Simulation summary

amorphous InGaZnO4 (cooled at 270 K/ps), Ga atom (with a share of the trapped electrons; neighbours O at 1.87, 1.93 and 2.06 Å; nearest metal In at 2.85 Å; 1.55 Å from the defect) at an O vacancy (charge 0; the missing O was bonded to 2 In, 1 Ga and 1 Zn; nearest metals Ga at 1.5 Å, Zn at 2.2 Å, In at 2.3 Å, In at 2.8 Å and Ga at 3.3 Å) by HSE06 ΔSCF on r2SCAN geometries (remark: not checked against measurements; a learned potential made the glass) => Ga 2p binding energy relative to the average for gallium in the defect-free film -0.66 eV